Relaxed structures from a DFT study of Bi on P's site at the In core of the 90° Shockley partial in InP (F-43m)

They can include metastable forms and reference structures, such as a clean host or a free molecule. Learned potentials proposed many of the starting structures, and made any amorphous part.

The defect in the dipole's cell (BiIn288P287, charge +2), relaxed in r2SCAN:
576
Lattice="20.4103 -20.5032 0.021 22.9027 20.5032 -0.0398 0 0 16.707" pbc="T T T"
P 23.521 -14.103 0.009
In 25.903 -13.21 0.019
P 11.419 -10.69 0.016
P 25.877 -10.661 0.011
In 13.843 -9.82 0.013
In 28.274 -9.809 0.023
P 28.3 -7.257 0.012
P 13.89 -7.247 0.013
In 8.946 -6.406 0.007
In 16.325 -6.398 0.003
In 23.543 -6.401 -0.002
In 30.699 -6.42 0.023
P 30.779 -3.857 0.006
P 37.696 -3.923 -0.005
P 16.457 -3.834 0.007
In 18.913 -2.992 -0.002
P 19.331 -0.453 0
P 36.887 2.932 -0.011
P 22.065 2.986 -0.009
P 15.014 3.127 -0.011
In 17.398 3.921 -0.01
In 24.487 3.862 -0.016
P 31.884 6.347 0.033
P 24.596 6.416 -0.011
P 17.446 6.458 0.005
In 34.31 7.23 -0.013
In 19.842 7.293 -0.008
In 27.019 7.256 -0.005
P 12.648 9.823 -0.012
P 19.843 9.84 0
P 27.05 9.817 -0.012
In 15.046 10.648 0.031
In 22.24 10.696 -0.015
In 29.47 10.663 0.002
P 29.435 13.229 -0.024
P 22.183 13.253 -0.022
In 17.395 14.035 -0.008
In 24.587 14.102 -0.031
In 14.588 0.615 0.127
In 31.869 3.77 0.106
P 15.007 13.192 0.086
In 33.184 -3.081 0.284
P 33.936 -0.613 0.894
In 12.067 0.709 1.317
P 36.008 -0.627 1.735
P 12.702 -3.711 2.025
P 30.042 -0.497 1.999
P 22.969 -0.439 2.028
In 25.403 0.445 1.974
In 40.881 0.446 2.024
P 11.456 3.115 1.996
In 13.813 4.017 2.035
In 23.234 17.514 2.039
P 22.891 20.064 2.019
P 17.641 -17.51 2.083
In 20.05 -16.651 2.088
P 19.92 -14.097 2.09
P 27.103 -14.085 2.094
In 15.031 -13.277 2.101
In 22.323 -13.242 2.093
P 15.036 -10.697 2.106
P 22.286 -10.686 2.089
P 29.453 -10.687 2.101
In 31.855 -9.878 2.091
In 10.215 -9.799 2.106
In 17.463 -9.838 2.093
In 24.683 -9.821 2.096
P 17.517 -7.271 2.093
P 24.717 -7.266 2.087
P 31.841 -7.345 2.093
P 10.226 -7.214 2.092
In 19.943 -6.418 2.088
In 27.114 -6.414 2.092
In 12.659 -6.31 2.062
P 5.197 -3.85 2.086
P 20.097 -3.857 2.083
P 27.22 -3.858 2.073
In 36.515 -3.138 2.097
In 7.618 -2.996 2.099
In 22.524 -2.977 2.071
In 29.618 -3.036 2.09
In 15.236 -2.95 2.081
P 15.802 -0.429 2.116
In 4.763 0.423 2.098
In 18.225 0.435 2.107
P 4.422 2.971 2.074
P 18.486 2.988 2.09
P 25.71 2.991 2.056
In 35.548 3.71 2.075
In 28.166 3.819 2.066
In 6.79 3.872 2.058
In 20.894 3.854 2.082
P 35.51 6.306 2.065
P 21 6.409 2.082
P 28.241 6.384 2.076
P 13.853 6.534 2.081
In 30.677 7.221 2.125
In 9.079 7.275 2.084
In 16.264 7.301 2.091
In 23.404 7.275 2.079
P 16.253 9.837 2.114
P 23.43 9.833 2.076
P 30.702 9.801 2.09
In 18.647 10.681 2.091
In 25.84 10.681 2.074
P 18.591 13.229 2.09
P 25.797 13.243 2.062
In 20.978 14.094 2.07
In 28.211 14.09 2.065
P 20.847 16.649 2.051
In 34.224 -6.528 2.221
P 7.215 -0.443 2.155
P 33.035 2.878 2.245
P 34.164 -3.993 2.407
In 32.348 0.413 2.642
P 39.583 -0.435 4.037
In 28.826 0.427 4.035
In 37.097 0.425 3.981
P 26.438 -0.437 4.125
In 1.16 0.434 4.143
In 21.832 0.436 4.137
P 36.859 2.967 4.142
In 39.299 3.833 4.123
In 24.507 3.853 4.147
P 24.442 16.643 4.133
In 19.644 17.529 4.126
P 21.25 -17.521 4.175
In 23.645 -16.66 4.179
P 16.282 -14.111 4.179
P 23.516 -14.109 4.181
In 18.7 -13.251 4.177
In 25.906 -13.25 4.183
P 11.419 -10.697 4.193
P 18.676 -10.69 4.178
P 25.858 -10.701 4.181
In 28.251 -9.865 4.184
In 13.827 -9.779 4.182
In 21.089 -9.835 4.177
P 21.136 -7.276 4.174
P 28.246 -7.326 4.179
P 13.85 -7.187 4.178
In 30.657 -6.585 4.19
In 8.977 -6.375 4.185
In 16.308 -6.396 4.174
In 23.541 -6.406 4.173
P 30.637 -4.064 4.164
P 37.708 -3.895 4.198
P 8.947 -3.799 4.173
P 16.434 -3.833 4.169
P 23.68 -3.849 4.163
In 3.942 -3.012 4.173
In 11.437 -3.015 4.172
In 18.904 -2.985 4.165
In 26.086 -2.982 4.159
P 3.574 -0.463 4.157
P 19.415 -0.459 4.156
Bi 11.492 -0.158 4.165
In 8.479 0.552 4.16
In 14.708 0.584 4.165
P 29.356 2.944 4.179
P 7.977 3.048 4.16
P 22.087 2.987 4.157
P 14.889 3.112 4.167
In 10.353 3.891 4.163
In 17.326 3.876 4.171
P 31.879 6.34 4.239
P 10.289 6.44 4.166
P 17.415 6.426 4.182
P 24.608 6.412 4.16
In 34.311 7.219 4.16
In 12.659 7.33 4.171
In 19.818 7.268 4.17
In 27.028 7.259 4.162
P 19.832 9.82 4.175
P 27.059 9.823 4.16
P 12.64 9.859 4.177
In 15.055 10.636 4.211
In 22.229 10.682 4.167
In 29.48 10.677 4.172
P 22.176 13.238 4.159
P 29.459 13.248 4.153
In 17.398 14.055 4.184
In 24.577 14.087 4.151
In 31.852 3.763 4.328
P 15.027 13.171 4.263
In 32.923 -3.12 4.486
P 32.249 -0.633 5.122
P 30.171 -0.63 5.945
P 36.131 -0.5 6.127
In 40.825 0.433 6.133
P 20.097 -3.853 6.25
In 29.579 -3.122 6.236
In 7.618 -2.997 6.245
P 7.221 -0.445 6.168
P 15.806 -0.429 6.213
In 4.773 0.424 6.211
In 18.233 0.433 6.214
In 25.348 0.458 6.243
P 4.428 2.971 6.239
P 18.491 2.987 6.247
P 25.685 3 6.249
In 28.128 3.847 6.24
In 20.9 3.852 6.24
In 9.082 7.281 6.246
In 23.408 7.269 6.249
In 25.843 10.675 6.25
P 25.798 13.238 6.24
In 20.978 14.1 6.244
In 28.212 14.086 6.241
P 20.839 16.657 6.218
In 23.226 17.519 6.217
P 22.857 20.067 6.166
P 17.613 -17.519 6.255
In 20.029 -16.661 6.258
P 19.907 -14.105 6.267
P 27.107 -14.083 6.27
In 22.312 -13.25 6.266
In 15.074 -13.232 6.267
P 15.053 -10.664 6.261
P 22.278 -10.693 6.268
P 29.456 -10.68 6.271
In 31.855 -9.862 6.299
In 10.217 -9.802 6.285
In 17.478 -9.821 6.266
In 24.675 -9.831 6.264
P 17.523 -7.258 6.258
P 24.705 -7.278 6.263
P 31.843 -7.326 6.302
P 10.227 -7.215 6.278
In 19.948 -6.411 6.259
In 27.104 -6.444 6.266
In 12.66 -6.31 6.295
P 5.199 -3.854 6.262
P 27.185 -3.892 6.258
P 12.703 -3.711 6.32
In 22.523 -2.977 6.252
In 36.508 -3.046 6.271
In 15.238 -2.949 6.257
P 22.935 -0.437 6.255
P 11.454 3.115 6.332
In 35.645 3.835 6.273
In 6.795 3.875 6.263
In 13.811 4.016 6.299
P 21.002 6.408 6.256
P 28.229 6.404 6.259
P 35.561 6.394 6.25
P 13.853 6.532 6.261
In 30.663 7.246 6.305
In 16.263 7.301 6.276
P 16.252 9.837 6.301
P 23.432 9.828 6.253
P 30.698 9.818 6.268
In 18.649 10.671 6.264
P 18.598 13.217 6.263
In 34.236 -6.519 6.368
P 33.223 2.936 6.426
P 34.19 -3.978 6.482
In 33.849 0.462 6.813
In 12.068 0.712 7.014
In 29.123 0.433 8.188
In 37.368 0.402 8.161
In 14.59 0.617 8.2
P 21.24 -17.525 8.34
In 23.633 -16.66 8.342
P 23.521 -14.103 8.348
In 25.903 -13.211 8.343
P 25.878 -10.662 8.349
In 28.274 -9.809 8.349
P 13.89 -7.246 8.347
In 16.325 -6.398 8.349
P 37.696 -3.923 8.348
P 16.457 -3.834 8.332
P 23.687 -3.84 8.343
In 18.913 -2.992 8.337
In 26.095 -2.959 8.339
P 19.33 -0.453 8.326
P 39.757 -0.453 8.267
P 3.6 -0.438 8.311
P 26.632 -0.432 8.256
In 1.152 0.426 8.297
In 21.748 0.44 8.327
P 36.887 2.932 8.34
P 22.065 2.987 8.335
P 29.39 2.972 8.307
P 15.015 3.128 8.344
In 39.3 3.848 8.318
In 17.398 3.922 8.347
In 24.487 3.862 8.335
P 24.596 6.416 8.344
In 34.31 7.23 8.345
In 19.842 7.293 8.349
In 27.019 7.256 8.349
P 27.049 9.817 8.344
In 22.24 10.696 8.342
P 29.435 13.229 8.336
P 22.183 13.253 8.334
In 17.395 14.035 8.348
In 24.587 14.101 8.329
P 24.456 16.66 8.307
In 19.643 17.495 8.315
P 16.285 -14.096 8.359
In 18.703 -13.241 8.358
P 11.419 -10.69 8.378
P 18.675 -10.679 8.359
In 13.843 -9.82 8.359
In 21.089 -9.825 8.355
P 21.133 -7.265 8.353
P 28.3 -7.257 8.354
In 8.946 -6.405 8.362
In 23.543 -6.401 8.351
In 30.699 -6.42 8.377
P 30.779 -3.857 8.36
P 8.849 -3.843 8.361
In 3.959 -2.988 8.354
In 11.272 -2.964 8.384
In 8.131 0.432 8.354
P 7.934 2.995 8.355
In 10.263 3.97 8.382
P 31.884 6.347 8.39
P 10.25 6.496 8.363
P 17.446 6.459 8.359
In 12.657 7.291 8.364
P 12.648 9.823 8.359
P 19.843 9.84 8.355
In 15.046 10.648 8.393
In 29.469 10.663 8.357
P 15.007 13.192 8.444
In 31.869 3.769 8.462
In 33.184 -3.081 8.638
P 10.494 -0.488 8.597
P 33.937 -0.612 9.248
P 36.011 -0.626 10.088
P 15.69 -0.39 10.306
In 25.376 0.444 10.339
P 17.639 -17.51 10.432
In 20.047 -16.65 10.433
P 19.92 -14.096 10.441
P 27.077 -14.055 10.434
In 22.324 -13.242 10.437
P 22.287 -10.686 10.44
P 29.44 -10.638 10.448
In 17.463 -9.828 10.448
In 24.685 -9.823 10.44
P 17.512 -7.256 10.449
P 24.717 -7.268 10.437
In 12.669 -6.355 10.414
In 19.941 -6.408 10.443
In 27.114 -6.415 10.437
P 27.22 -3.859 10.425
P 12.747 -3.771 10.363
P 20.085 -3.845 10.438
In 22.515 -2.975 10.426
In 29.617 -3.035 10.444
In 15.243 -2.93 10.396
P 30.044 -0.497 10.357
P 22.93 -0.433 10.401
In 4.699 0.433 10.45
In 18.14 0.438 10.382
In 40.877 0.447 10.369
P 4.381 2.981 10.421
P 18.494 2.982 10.432
P 25.703 2.988 10.41
In 35.551 3.71 10.429
In 28.161 3.818 10.421
In 6.737 3.906 10.413
In 13.82 3.895 10.438
In 20.899 3.851 10.429
P 35.514 6.305 10.42
P 13.832 6.44 10.447
P 21.001 6.408 10.437
P 28.24 6.384 10.431
In 9.038 7.336 10.424
In 16.237 7.262 10.448
In 23.404 7.276 10.434
P 23.434 9.835 10.432
P 30.702 9.805 10.446
In 18.635 10.664 10.445
In 25.844 10.687 10.431
P 18.585 13.216 10.445
P 25.807 13.249 10.42
In 20.972 14.088 10.425
In 28.22 14.107 10.424
P 20.842 16.644 10.405
In 23.227 17.513 10.394
P 22.885 20.065 10.356
In 15.035 -13.278 10.451
P 15.04 -10.698 10.452
In 31.854 -9.87 10.455
In 10.212 -9.794 10.468
P 31.842 -7.339 10.45
P 10.225 -7.205 10.451
P 5.212 -3.835 10.451
In 36.516 -3.137 10.451
In 7.623 -2.926 10.462
P 7.118 -0.396 10.523
P 11.407 3.091 10.478
In 30.676 7.223 10.482
P 16.241 9.807 10.471
In 34.225 -6.525 10.577
P 33.037 2.878 10.6
P 34.166 -3.99 10.761
In 11.015 0.602 10.819
In 32.35 0.413 10.997
In 37.101 0.426 12.335
P 39.588 -0.433 12.391
In 28.819 0.426 12.389
P 21.227 -17.52 12.528
In 23.617 -16.651 12.532
P 16.286 -14.109 12.533
P 23.504 -14.102 12.534
In 18.704 -13.248 12.53
In 25.89 -13.237 12.535
P 11.423 -10.698 12.546
P 18.678 -10.685 12.532
P 25.85 -10.69 12.534
In 13.838 -9.795 12.535
In 21.093 -9.833 12.53
In 28.236 -9.84 12.537
P 21.135 -7.273 12.527
P 28.241 -7.307 12.532
P 13.864 -7.209 12.531
In 30.655 -6.577 12.543
In 16.305 -6.364 12.528
In 23.543 -6.408 12.526
In 9.02 -6.278 12.538
P 30.638 -4.058 12.517
P 23.675 -3.851 12.516
P 16.414 -3.787 12.522
P 9.044 -3.661 12.526
In 3.934 -3 12.527
In 11.609 -3.006 12.526
In 18.888 -2.965 12.519
In 26.082 -2.988 12.513
P 12.448 -0.556 12.519
P 3.522 -0.459 12.51
P 19.274 -0.421 12.51
P 26.43 -0.442 12.479
In 1.124 0.434 12.497
In 21.734 0.436 12.491
In 14.785 0.456 12.519
In 8.457 0.611 12.509
P 29.353 2.943 12.532
P 14.948 3 12.521
P 22.077 2.982 12.51
P 36.863 2.967 12.496
P 7.883 3.119 12.515
In 39.303 3.835 12.477
In 17.347 3.857 12.524
In 24.5 3.852 12.501
In 10.225 4.062 12.514
P 17.41 6.406 12.536
P 24.612 6.414 12.514
P 10.247 6.571 12.519
In 34.312 7.218 12.514
In 12.665 7.314 12.525
In 19.811 7.26 12.524
In 27.033 7.271 12.515
P 12.646 9.847 12.531
P 19.828 9.812 12.528
P 27.076 9.841 12.514
In 22.225 10.678 12.52
In 29.498 10.713 12.525
P 22.174 13.234 12.512
P 29.501 13.297 12.506
In 17.397 14.052 12.538
In 24.575 14.088 12.504
P 24.437 16.643 12.486
In 19.642 17.529 12.48
P 37.707 -3.897 12.552
P 31.88 6.34 12.593
In 15.056 10.632 12.565
P 15.028 13.166 12.617
In 31.851 3.762 12.682
In 32.925 -3.117 12.839
P 32.25 -0.631 13.476
In 11.036 0.602 14.233
P 30.171 -0.629 14.297
P 36.134 -0.498 14.481
P 7.13 -0.394 14.501
In 40.822 0.434 14.494
P 22.852 20.067 14.536
P 17.611 -17.518 14.613
In 20.027 -16.66 14.619
P 19.908 -14.104 14.624
P 27.081 -14.05 14.637
In 22.314 -13.25 14.628
In 15.079 -13.233 14.624
P 15.057 -10.665 14.622
P 22.279 -10.694 14.624
P 29.442 -10.631 14.631
In 31.854 -9.854 14.642
In 10.215 -9.797 14.631
In 17.478 -9.811 14.617
In 24.677 -9.834 14.627
P 24.705 -7.28 14.619
P 10.226 -7.207 14.625
P 17.518 -7.244 14.609
In 19.947 -6.402 14.611
In 27.104 -6.445 14.628
P 27.185 -3.893 14.613
P 5.215 -3.837 14.604
P 20.085 -3.841 14.602
In 29.578 -3.121 14.59
In 22.514 -2.976 14.604
In 36.51 -3.045 14.624
In 7.626 -2.927 14.588
In 15.245 -2.929 14.648
P 22.897 -0.432 14.589
In 4.712 0.435 14.564
In 18.149 0.437 14.647
In 25.322 0.456 14.585
P 4.387 2.983 14.598
P 18.499 2.981 14.612
P 25.678 2.997 14.602
P 11.403 3.094 14.557
In 20.906 3.849 14.6
In 28.122 3.846 14.593
In 35.648 3.835 14.626
In 6.74 3.91 14.616
In 13.819 3.894 14.603
P 13.832 6.437 14.602
P 21.003 6.407 14.609
P 28.228 6.405 14.611
P 35.565 6.394 14.603
In 9.042 7.342 14.613
In 16.235 7.262 14.627
In 23.409 7.271 14.601
P 23.436 9.83 14.605
P 30.698 9.822 14.619
In 18.636 10.655 14.617
In 25.848 10.682 14.601
P 18.592 13.204 14.616
P 25.808 13.245 14.589
In 20.971 14.094 14.596
In 28.222 14.103 14.588
P 20.833 16.652 14.572
In 23.22 17.518 14.569
P 31.844 -7.319 14.652
In 34.237 -6.516 14.719
In 12.671 -6.356 14.651
P 12.749 -3.772 14.688
P 15.696 -0.389 14.731
In 30.661 7.249 14.656
P 16.24 9.806 14.651
P 34.191 -3.975 14.835
P 33.225 2.936 14.778
In 33.851 0.462 15.166
P 10.489 -0.491 16.445
In 29.123 0.434 16.534
In 37.368 0.402 16.519
P 39.757 -0.453 16.629
P 26.632 -0.433 16.591
P 21.24 -17.524 16.704
In 23.633 -16.66 16.716
P 16.285 -14.096 16.718
In 18.703 -13.241 16.713
P 18.675 -10.679 16.708
In 21.089 -9.826 16.71
P 21.133 -7.265 16.702
P 8.85 -3.843 16.693
P 23.688 -3.84 16.691
In 3.96 -2.988 16.693
In 11.273 -2.965 16.665
In 26.095 -2.959 16.692
P 3.603 -0.437 16.693
In 1.153 0.427 16.67
In 8.128 0.434 16.678
In 21.749 0.44 16.684
P 7.933 2.997 16.675
P 29.39 2.972 16.657
In 39.3 3.849 16.676
In 10.263 3.971 16.655
P 10.249 6.497 16.675
In 12.656 7.291 16.683
P 24.456 16.66 16.655
In 19.643 17.495 16.669
